Simulation summary

r²SCAN+rVV10 run on GeSe0.378Te0.622 (space group R3m), random solid solution finished: mixing energy = 11.1 meV/atom, interaction parameter = 0.094 eV per shared site, density = 5.86 g/cm³, volume above Vegard's law = 1.0 %
r²SCAN with HSE06 band edges run on Ta9VO25 (space group I-4), N incorporated on the O sublattice (N_O), at (x, y, z) = (0.06, 0.43, 0.49), Wyckoff 8g (remark: further charges may be stable) finished: transition level above valence band (+3/-1) = 1.89 eV, transition level below conduction band (+3/-1) = 2.16 eV
DFT (r2SCAN) run on Nd0.238La0.762AlO3 (space group Pm-3m), random solid solution finished: volume = 11 Å³ per atom
r²SCAN with HSE06 band edges run on LiGeBO4 (space group I-4), B vacancy (remark: further charges may be stable) finished: transition level above valence band (-2/-3) = 4.32 eV, transition level below conduction band (-2/-3) = 2.46 eV